Q: What does r2SCAN+rVV10 give for the reaction GeH3Cl(g) → GeH3* + Cl* (dissociative adsorption) at two bonded surface atoms (bare Ge and bare Ge) on otherwise hydrogen-terminated Ge(110) surface (in-plane supercell area 1.36 nm²) (remark: not checked against measurements)?
A: The E$_{ads}$ before reaction (negative = bound) is -0.46 eV and the reaction energy relative to the separated reactants is -2.01 eV.

Task: estimate the TASK result for an O vacancy near the interface of an amorphous Al$_2$O$_3$ layer on a WSe$_2$ monolayer (layer: amorphous Al$_2$O$_3$, distance from interface 1: 2.1 Å, bonded atoms: 3 Al) (remark: one site in one model; a metastable level in HSE06; the same calculation in HSE06 missed its lab check).
Answer: CTL (+1/0) referenced to the VBM of single-layer WSe$_2$ 1.06 eV

Task: estimate the rev-vdW-DF2 result for the reaction Al(C2H5)(acac)* → Al(acac)* + C2H5* on Al/Ru-terminated RuAl(110) (acac: acetylacetonate).
Answer: TS Al···C distance (bond cleavage) 2.46 Å, ν$_{imag}$ of the transition state (magnitude, slab frozen) 136 1/cm, total net Bader charge of the adsorbed species in the TS geometry 0.78 e and ΔZPE‡ (forward) 0.06 eV

Task: estimate the RPBE//rev-vdW-DF2 result for the elementary step chd* → cyclo[CH$_2$CHCHCHCHCH]* + H* on Mo(110) with coadsorbed CH$_2$CHCHCH$_2$ at 1.8 per nm² (1.12 nm² cell, chd: 1,3-cyclohexadiene) (remark: the layer has a lower arrangement that the search missed).
Answer: energy barrier for the surface reaction from the adsorbed initial state 0.24 eV and E$_{TS}$(covered) − E$_{TS}$(clean), both relative to the gas phase 0.36 eV

Task: estimate the harmonic transition-state theory on rev-vdW-DF2 result for the reaction Ir(EtCp)(chd)* → Ir(cyclo[CH2CHCHCHCHCH])(EtCp)* + H* on Ir(111) precovered with 1.2 (EtCp) per nm² (1.61 nm² cell, chd: 1,3-cyclohexadiene) (remark: this method missed its lab check on clean surfaces' barriers; may be too fast, as any rise to the separated fragments isn't counted).
Answer: decadic logarithm of the forward rate coefficient in s⁻¹ at 200 °C 6.8, decadic logarithm of the forward rate coefficient in s⁻¹ at 300 °C 8.0 and decadic logarithm of the forward rate coefficient in s⁻¹ at 400 °C 8.9

Task: estimate the PBE0-D3(BJ)/SMD//B3LYP-D4 result for F⁻ attack on a WO$_2$(OH)-OWO$_2$OH cluster representing WO$_3$ with W–O bond rupture in aqueous medium (microsolvated by 6 extra waters, 1 mol/L etchant, metal binds the entering ligand first) (remark: this method missed its lab check; the metal has fewer neighbors than in many solids, so may react far more easily than its film; the metal may hold too few waters; ωB97M-V's barriers on metals are below measured ones; forms with a further bridge, which can be much lower, were left out).
Answer: Δ‡G at 25 °C (greatest increase from the reactants or any preceding local minimum) 40.0 kJ mol⁻¹ and log10 of the reaction rate per bond in 1/s from the Eyring equation at 25 °C with 1 M etchant 5.8

Q: What does DFT (r2SCAN) give for C on Si's site next to Mg on Si's site in beta-Si3N4 in P63/m (in its lowest form at each charge) (remark: not checked against measurements)?
A: The relaxation volume in charge state 0 is 2.2 Å³, the dE_f/dε for biaxial strain in the (001) plane, tension positive, q = 0 is -236 meV/%, the minimum ∂E$_{form}$/∂ε over orientations, uniaxial tension along [100] with lateral relaxation, charge state 0 is -196 meV/% and the strain derivative of the defect formation energy for uniaxial stress along [100] (tensile strain positive), charge state 0, maximum over defect orientations is 69 meV/%.

Q: What does DFT (r2SCAN) give for near-interface oxygen vacancy in a-HfO$_2$/a-Al$_2$O$_3$ (at a depth of 1.9 Å in amorphous Al$_2$O$_3$ from interface 1, 3-fold coordinated by Al, E$_F$ = E$_{VBM}$ of a-HfO$_2$, relative to molecular O$_2$) (remark: one site in one model; not checked against measurements)?
A: The formation energy (q = +1) is 3.44 eV and the formation energy (q = 0) is 6.24 eV.

Task: estimate the BEEF-vdW on rev-vdW-DF2 geometries result for an ordered monolayer of the amine C6H7N (R-NH2 → RNH2*, R = phenyl) on clean h-La$_2$O$_3$(0001) surface (remark: this kind of calculation missed its lab check).
Answer: most stable coverage by energy per molecule (among 2.99, 3.74 and 4.99) 2.99 molecules/nm²

Task: estimate the PBEsol ΔSCF on r2SCAN+rVV10 geometries result for a C atom (bonded to 3 H and C) of intact adsorbed acetic acid on AlN(0001), with three F for every four top Al atoms (coverage 1.00 per nm²) (remark: not checked against measurements; the slab has an unscreened polarization field; a bond of the surface opens).
Answer: chemical shift ΔE$_b$ of the carbon 1s binding energy relative to carbon bonded to 3 hydrogen atoms and to carbon in AcOH vapour 0.49 eV

Q: What does r2SCAN ΔSCF on r2SCAN+rVV10 geometries give for a surface Al atom (bonded to 9 Al, and to W of the adsorbate; 0.1 Å above the adsorbate-free surface's top heavy atom; one of 3 alike) beside the adsorbed product of the step W(CO)6 → W(CO)5* + CO* on bare Al(111) slab (θ = 0.91 nm⁻²) (remark: its lab check passed, but had no case like this; the product may have lower forms)?
A: The BE(Al 2p3/2) relative to the Fermi edge with single-line experimental calibration is 72.77 eV, the XPS chemical shift of Al 2p3/2 from the substrate component is 0.12 eV, the initial-state component of the Al 2p3/2 binding energy shift with respect to the substrate line is 0.18 eV and the final-state contribution to the Al 2p3/2 core-level shift relative to the substrate peak is -0.06 eV.

Task: estimate the LAK with a full core hole on r2SCAN geometries result for an O atom (neighbours Ga at 1.86 Å (which has 4 O), Ga at 1.89 Å (4 O), In at 2.17 Å (6 O)) in a-In-Ga-O (cation ratio In:Ga = 1:2) (defect-free quenched configuration #7, spectral broadening 1 eV, measured ZnO peak used as the energy calibration standard) (remark: not checked against measurements; a learned potential made the glass).
Answer: maximum cross-section σ$_{max}$ of the 1st of 3 O K-edge absorption peaks 1.21 Mb, O K-edge XANES peak height (absolute cross section, 2nd of 3 peaks) 0.79 Mb and O K-edge NEXAFS cross section at the 3rd of 3 maxima 0.88 Mb

Task: estimate the HSE06 ΔSCF on r2SCAN geometries result for an O atom (of a hydroxyl; neighbours In at 2.19 Å (which has 6 O), In at 2.24 Å (6 O), In at 2.48 Å (6 O); H at 0.979 Å; 0.98 Å from the defect) at interstitial H (charge +1; as a hydroxyl; nearest metals In at 2.5 Å, In at 2.7 Å, In at 2.9 Å, In at 3.0 Å and In at 3.1 Å) in amorphous In-Ga oxide (In:Ga = 3:1) (remark: a learned potential made the glass; without the cell's charged background, about 0.2 eV higher per unit of positive charge).
Answer: O 1s XPS binding energy shift vs. the mean over O atoms in the defect-free film 1.77 eV

Task: estimate the RPBE//rev-vdW-DF2 result for SiH$_3$N(CH$_3$)$_2$* → N(CH$_3$)$_2$* + SiH$_3$* on the Ni/Si-terminated NiSi(010) surface (b < a < c).
Answer: energy barrier for the surface reaction from the adsorbed initial state 0.31 eV and TS energy vs. gas-phase reactant -0.09 eV

Q: What does r2SCAN+rVV10 give for polar orthorhombic (Pca21) Hf0.5Zr0.5O2 with Mg on 6.25% of the cation sites and W on 6.25% of the cation sites (stress-free, one quasi-random Hf14Zr14Mg2W2O64 cell)?
A: The average volume per cation is 33.19 Å³ and the mean displacement of the anions along the polar axis from the cubic fluorite positions is 0.276 Å.

Task: estimate the r2SCAN+rVV10 on rev-vdW-DF2 geometries result for an ordered monolayer of the carboxylic acid C12H22O2 (R-COOH → RCOO* + H*, R = undec-10-enyl, H* on a surface anion) on clean monoclinic HfO$_2$(001) (surface density 3.79 molecules per nm², 1 in each cell) (remark: this kind of calculation missed its lab check; such changes were mostly too negative; the surface may rebuild to a lower form; includes a rearrangement of the surface).
Answer: work function shift ΔΦ on coating (vacuum-level step, excluding band bending) -1.63 eV

Task: estimate the rev-vdW-DF2 result for the band of the antisymmetric Si-Cl stretch of Cl bonded to Si (2 modes per cell) at the reacting site after the step SiHCl3(g) → SiCl3* + H* (at the two atoms of one dimer (bare Si and bare Ge)) on clean (2 × 1) Si(001) surface (2.4 nm² per periodic cell) (remark: not checked against measurements; the product may have lower forms).
Answer: out-of-plane IR intensity per cell 44 km/mol

Task: estimate the HSE06 at r2SCAN's lattice result for the ($\mathrm{P_{Si}}$–$\mathrm{v_{Zr}}$) defect complex in zircon-type ZrSiO$_4$ (defect charge -1, C1 point symmetry).
Answer: average distance between the defect P atom and 2 neighboring O atoms 1.506 Å and O-O bond distance at the defect site 1.447 Å

Task: estimate the hybrid DFT (HSE06) result for interstitial Na near the interface of amorphous Al2O3 on amorphous InGaZnO4 (1.6 Å into the amorphous InGaZnO4 from interface 1, bonded to 4 O at charge +1) (remark: one site in one model).
Answer: total spin moment in charge state +1 0.00 Bohr magnetons, shortest bond length of the Na atom, to O, charge state +1 2.208 Å and intrinsic atomic orbital charge, Na atom, q = +1 0.83 e

Task: estimate the TASK on r2SCAN geometries result for Si$_3$Ge (space group P-4m2) in which Bi replaces 3.12% of the Ge atoms (3.8×10²⁰ cm⁻³) (chemically ordered alloy, periodic neutral impurities, r2SCAN lattice of the undoped host, spin-orbit coupling neglected) (remark: not checked against measurements).
Answer: doped-to-undoped band velocity ratio at the Fermi surface, corrected for supercell band folding 1.04, Bloch spectral weight of the unfolded band at the Fermi level E$_F$ 85 %, contribution of bismuth orbitals to the band on the Fermi surface (FS) 7.3 % and projected weight of the undoped band on the atom to be replaced, at the Fermi surface 1.3 %

Q: What does BEEF-vdW on rescaled rev-vdW-DF2 geometries give for subsurface interstitial H under the Si-terminated TaSi2(10-12) surface (the most weakly bound atom of an adsorbed layer of 9.8 H atoms/nm² (10 per cell), with the others left on the surface, most stable site up to 2.15 Å deep) (remark: the same calculation in rev-vdW-DF2 missed its lab check on pure metals; metastable, as a structure with another adatom moved lies lower; reference state: metastable, as a structure with another adatom moved lies lower)?
A: The energy relative to the H adatom is 1.01 eV.

Q: What does r2SCAN+rVV10 give for the $\mathrm{W_{Sb}}$ defect in orthorhombic antimony(III) sulfide (4c site, 5-fold coordinated by sulfur, average site–S distance 2.70 Å) (remark: the spin is unsure)?
A: The unpaired electron count at charge +3 is 0.0, the unpaired electron count at charge +2 is 1, the unpaired electron count at charge +1 is 2, the unpaired electron count at charge 0 is 3, the unpaired electron count at charge -2 is 3 and the local magnetic moment on the W atom in charge state +2, within its PAW sphere is 0.79 Bohr magnetons.

Q: What does r2SCAN with semicore states give for an O atom (bonded to 1 In and 2 Ga at 1.85 to 2.05 Å) in a-In-Ga-O (cation ratio In:Ga = 1:5) (no defects, quench #8) (remark: such values missed their lab check; a learned potential made the glass)?
A: The ¹⁷O QCC (C_Q) is 5.04 MHz.

Task: estimate the HSE06 on r2SCAN geometries result for a hydroxyl's O at an O vacancy holding two H (charge +2) in a-In-Zn-O (cation ratio In:Zn = 1:3) (remark: such values missed their lab check; a learned potential made the glass).
Answer: ¹⁷O NMR quadrupolar coupling magnitude abs(C_Q), averaged over 7 sites 5.45 MHz, minimum absolute nuclear quadrupole coupling constant C_Q of oxygen-17 among 7 sites 4.11 MHz, maximum absolute nuclear quadrupole coupling constant C_Q of oxygen-17 among 7 sites 6.41 MHz and ¹⁷O NQCC (C_Q) magnitude scatter (1σ, N = 7 sites) 0.85 MHz

Task: estimate the HSE06 ΔSCF result for an O atom (bonded to 2 Hf at 2.00 to 2.01 Å and 1 La at 2.32 Å; 4.9 Å from the defect's centre; 2.3 Å into the amorphous HfO2 from the SiO2/HfO2 interface nearest the channel's upper face) at an O vacancy with added H (charge +1; at the SiO2/HfO2 interface nearest the channel's upper face) in a stack of HfO$_2$/SiO$_2$ (La-doped) on Si(001) (remark: atoms' shifts narrowly missed their lab check; one small model of the interface; includes a wider rearrangement of the stack; atoms move off their sites; includes this model's interface dipole).
Answer: O 1s CLS vs. the average BE in the interior of the defect-free a-SiO$_2$ layer atop the channel -2.34 eV

Q: What does RPBE on r2SCAN geometries give for Au diffusion by exchange with a vacancy in Ni$_2$Al$_3$ in P$\bar{3}$m1, No. 164 (on the Al sublattice, in a pair with one Al vacancy) (remark: not checked against measurements; the host rearranges differently round the pair and the lone vacancy; in the lowest pair an atom of Ni has filled the Al vacancy and left its own site empty)?
A: The vacancy–solute binding energy, positive for attraction is 0.22 eV.

Task: estimate the r2SCAN-D4/SMD//B3LYP-D4 result for aqueous Si–N bond cleavage in Si(NHSiH$_3$)$_2$F-NHSiH$_3$ (Si3N4 cluster model) by H2O with the assistance of H$_2$SO$_4$ (reactants plus 3 explicit H2O, preformed etchant complex conc. 1 M, associative mechanism) (remark: this method missed its lab check).
Answer: Gibbs free energy of intermediate 6 (adduct) relative to the separated reactants at 25 °C -1.9 kJ mol⁻¹

Task: estimate the HISS + transition-state theory with a kT/h prefactor result for oxygen vacancy near the Al$_2$O$_3$/Al$_{0.25}$Ga$_{0.75}$N(0001) interface (1.7 Å into the amorphous Al2O3 from interface 2, the N face, (000-1), of Al0.25Ga0.75N against Al2O3, total charge +1, reaction: H in the O vacancy → the vacancy + H on a nearby anion) (remark: one path at one site in one model; a higher saddle may be missing; the products have a lower arrangement; not checked against measurements).
Answer: log10 of the ZPE-corrected reverse rate constant in s⁻¹ at 125 °C 5.9 and log10 of the ZPE-corrected reverse rate constant in s⁻¹ at 400 °C 9.0

Task: estimate the rev-vdW-DF2 result for the band of the N-H stretch of NH bonded to C and two W (one mode per cell) at the reacting site after the step aniline → NHPh* + H* (aniline dissociates at a bond to H) on bare tungsten (110) substrate (1.1 nm² per periodic cell) (remark: the product may have lower forms).
Answer: mean length of the bonds involved in the stretch 1.028 Å

Task: estimate the r2SCAN+rVV10 result for the ligand transfer Cl* + Zn(C2H5)2 → C2H5* + ZnCl(C2H5), which hands C2H5 to a top Cu atom (originally bonded to 3 Cl) on (110) facet of CuCl (1.60 nm² slab cell) (remark: other bonds change too; the product has a lower form; the whole slab distorted, so it may not be the real surface).
Answer: reaction ZPE change, ΔZPE_rxn (separated products minus separated reactants) 0.00 eV

Q: What does PBEsol on HSE06 geometries give for a Si dangling bond (backed by three C) (charge +1; 0.6 Å into the 4H-SiC from the interface; nearest its centre are Si at 0.0 Å, C at 1.8 Å and C at 1.8 Å) in a stack of SiO2 on 4H-SiC(1-100) (remark: atoms' shifts narrowly missed their lab check; one small model of the interface)?
A: The defect-induced initial-state Si 2p CLS of a single atom at 0.0 Å from the centre of the defect is 1.77 eV, the defect-induced initial-state C 1s binding-energy shift averaged over 3 atoms 1.8 Å from the defect center is 1.06 eV, the defect-induced initial-state Si 2p binding-energy shift averaged over 2 atoms 2.8 Å from the defect center is 0.74 eV, the defect-induced initial-state Si 2p CLS of a single atom at 2.9 Å from the centre of the defect is 0.61 eV, the defect-induced initial-state Si 2p CLS of a single atom at 3.0 Å from the centre of the defect is 0.69 eV and the defect-induced initial-state Si 2p binding-energy shift averaged over 4 atoms 3.1 Å from the defect center is 0.58 eV.

Q: What does r2SCAN+rVV10 give for a short-circuited Mo(110)/wurtzite Al$_{0.67}$Sc$_{0.33}$N(0001)/Mo(110) capacitor (8 cation planes thick, ordered alloy with zigzag chains of the rarer cation, bcc Mo strained to fit the film, abrupt single-domain model, with 1 N removed and 1 O added for each outermost cation at its top interface, polarized toward the top interface, planes counted from the interface that the polarization points away from) (remark: not checked against measurements)?
A: The mean Bader charge per cation in cation plane 1 is 2.18 e, the mean Bader charge per cation in cation plane 2 is 2.23 e, the mean Bader charge per cation in cation plane 3 is 2.23 e, the mean Bader charge per cation in cation plane 4 is 2.22 e, the mean Bader charge per cation in cation plane 5 is 2.22 e and the mean Bader charge per cation in cation plane 6 is 2.22 e.